We ran r2SCAN on PtIrMg4Ge2 (space group P-6m2) and found that its bulk modulus is 106 GPa.